Computed values

Task: estimate the r2SCAN+rVV10, harmonic result for Tm2Te3 (space group Fddd, orthorhombic).
Answer: one-dimensional root-mean-square displacement of tellurium at 298 K from dispersion-corrected r2SCAN 0.1 Å

Task: estimate the r2SCAN+rVV10, harmonic result for pyrite-type MgTe2 (element: Te).
Answer: one-dimensional root-mean-square displacement of tellurium at 298 K from dispersion-corrected r2SCAN 0.102 Å

Task: estimate the r2SCAN+rVV10, harmonic result for TmScRh2Te2 (space group P21/m, monoclinic).
Answer: one-dimensional root-mean-square displacement of tellurium at 298 K from dispersion-corrected r2SCAN 0.092 Å